## cubic LiHfRhSi [F$\bar{4}$3m]
PBEsol results
bulk elastic modulus: 164 GPa

## Co2AsPO8 [P-1]
PET-OMAD-S+D3(BJ) (machine-learned potential) results
bulk elastic modulus: 88 GPa